Computed values

| Compound | Case | Functional | Remark | Result |
|---|---|---|---|---|
| V_O + Cl near the interface of a-Al2O3 on a-InGaZnO4 | 2.0 Å into the a-Al2O3 from interface 1 | r2SCAN meta-GGA | one site in one model; not checked against measurements | energy released on binding a free Cl atom, with the defect in charge state +1 both before and after 4.29 eV |
| oxygen vacancy with incorporated chlorine near the interface of amorphous SiO2 on amorphous InGaZnO4, model 2 | 0.5 Å into the a-InGaZnO4 from interface 1 | HSE06 hybrid DFT | one site in one model; includes a wider rearrangement of the stack; not checked against measurements | energy released on binding a free Cl atom, with the defect in charge state +1 both before and after 4.28 eV |
| near-interfacial (V_O + Cl) defect in the a-Al2O3/bixbyite In2O3(001) heterostructure | 2.4 Å away from interface 1, within the bixbyite In2O3 | HSE06 hybrid DFT | one site in one model; not checked against measurements | energy released on binding a free Cl atom, with the defect in charge state +1 both before and after 2.80 eV; chlorine binding energy relative to the gas-phase atom (Fermi level at the valence-band maximum of In2O3 in the bixbyite structure, positive if favourable) -0.06 eV; energy cost of removing the bound Cl as a free atom with EF at mid-gap of bixbyite-phase In2O3 1.24 eV; BE w.r.t. free Cl atom (positive = bound, EF at bixbyite In2O3 CB edge) 2.54 eV |